We ran r2SCAN-D4/SMD//B3LYP-D4 with 12 explicit outer waters on [CeF3(H2O)5]⁺ = [CeF3(OH)(H2O)3] + H2O + H⁺ (aqueous) (remark: the same calculation in ωB97M-V/SMD missed its lab check; the method's mean absolute error on like measurements is 2.6 log units) and found that its acid dissociation constant (pKa) at 25 °C is 1.7. When the dissociation of aqueous [Mg(C4H4O6)(H2O)5] into [Mg(C4H3O6)(H2O)4]⁻, H⁺ and H2O (ligand, in any protonation state: L-tartrate) is calculated with r2SCAN-D4/SMD//B3LYP-D4 with no outer waters and a literature proton hydration energy (remark: the same calculation in ωB97M-V/SMD missed its lab check; the method's mean absolute error on like measurements is 4.0 log units), the acid dissociation constant (pKa) at 25 °C is 16.0. When the dissociation of aqueous [Sr(NH2OH)(H2O)7]²⁺ into [Sr(NH2OH)(OH)(H2O)6]⁺ and H⁺ (ligand, in any protonation state: hydroxylamine) is calculated with ωB97M-V/SMD//B3LYP-D4 with no outer waters and a literature proton hydration energy (remark: this method missed its lab check; the method's mean absolute error on like measurements is 4.1 log units), the acid dissociation constant (pKa) at 25 °C is 11.8 and the standard molar Gibbs energy of reaction at 25 °C is 67.2 kJ/mol. When the aqueous equilibrium [Ca(C6H5O7)(H2O)5]⁻ ⇌ [Ca(C6H5O7)(OH)(H2O)3]²⁻ + H2O + H⁺ (ligand, in any protonation state: citrate) is calculated with ωB97M-V/SMD//B3LYP-D4 with 12 explicit outer waters (remark: this method missed its lab check; the method's mean absolute error on like measurements is 1.6 log units), the acid dissociation constant (pKa) at 25 °C is 14.6 and the standard molar Gibbs energy of reaction at 25 °C is 83.5 kJ/mol. When the acid dissociation [Co(C3H2O4)(H2O)4]⁺ ⇌ [Co(C3H2O4)(OH)(H2O)3] + H⁺ in water (ligand, in any protonation state: malonate) is calculated with r2SCAN-D4/SMD//B3LYP-D4 with no outer waters and a literature proton hydration energy (remark: the same calculation in ωB97M-V/SMD missed its lab check; the method's mean absolute error on like measurements is 4.0 log units), the acid dissociation constant (pKa) at 25 °C is 2.3. When the aqueous equilibrium [As(C4H3O6)(OH)3]⁻ ⇌ [As(C4H2O6)(OH)3]²⁻ + H⁺ (ligand, in any protonation state: L-tartrate) is calculated with r2SCAN-D4/SMD//B3LYP-D4 with no outer waters and a literature proton hydration energy (remark: the same calculation in ωB97M-V/SMD missed its lab check; the method's mean absolute error on like measurements is 4.0 log units), the acid dissociation constant (pKa) at 25 °C is 5.4. We ran r2SCAN-D4/SMD//B3LYP-D4 with no outer waters and a literature proton hydration energy on the deprotonation of aqueous [Fe(C2H3N3)2(H2O)4]³⁺ to give [Fe(C2H3N3)2(OH)(H2O)3]²⁺ and H⁺ (ligand, in any protonation state: 1,2,4-triazole) (remark: the same calculation in ωB97M-V/SMD missed its lab check; the method's mean absolute error on like measurements is 4.0 log units) and found that its acid dissociation constant (pKa) at 25 °C is -7.9. When [Cd(C6H5O2)(H2O)4]⁺ = [Cd(C6H4O2)(H2O)3] + H2O + H⁺ (aqueous) (ligand, in any protonation state: catecholate) is calculated with ωB97M-V/SMD//B3LYP-D4 with no outer waters and a literature proton hydration energy (remark: this method missed its lab check; the method's mean absolute error on like measurements is 4.1 log units), the acid dissociation constant (pKa) at 25 °C is 7.5 and the standard molar Gibbs energy of reaction at 25 °C is 42.9 kJ/mol. When the aqueous equilibrium [Cu(C10H12N2O8)]²⁻ + H2O ⇌ [Cu(C10H12N2O8)(OH)]³⁻ + H⁺ (ligand, in any protonation state: ethylenediaminetetraacetate) is calculated with r2SCAN-D4/SMD//B3LYP-D4 with 12 explicit outer waters (remark: the same calculation in ωB97M-V/SMD missed its lab check; the method's mean absolute error on like measurements is 2.6 log units), the acid dissociation constant (pKa) at 25 °C is 8.6. When the aqueous equilibrium [Pt(NH3)3(H2O)]²⁺ ⇌ [Pt(NH3)3(OH)]⁺ + H⁺ is calculated with r2SCAN-D4/SMD//B3LYP-D4 with no outer waters and a literature proton hydration energy (remark: the same calculation in ωB97M-V/SMD missed its lab check; the method's mean absolute error on like measurements is 4.0 log units), the acid dissociation constant (pKa) at 25 °C is 3.7. We ran PBE0-D3(BJ)/SMD//B3LYP-D4 with 12 explicit outer waters on the equilibrium between [Ba(C2H7O7P2)(H2O)6]⁺ + H2O and [Ba(C2H6O7P2)(H2O)7] + H⁺ in water (ligand, in any protonation state: 1-hydroxyethane-1,1-diphosphonate) (remark: the same calculation in ωB97M-V/SMD missed its lab check; the method's mean absolute error on like measurements is 2.2 log units) and found that its acid dissociation constant (pKa) at 25 °C is -3.4. We ran PBE0-D3(BJ)/SMD//B3LYP-D4 with no outer waters and a literature proton hydration energy on the aqueous equilibrium [In(C3H4N2)2(H2O)4]³⁺ ⇌ [In(C3H4N2)2(OH)(H2O)3]²⁺ + H⁺ (ligand, in any protonation state: imidazole) (remark: the same calculation in ωB97M-V/SMD missed its lab check; the method's mean absolute error on like measurements is 4.1 log units) and found that its acid dissociation constant (pKa) at 25 °C is 1.4.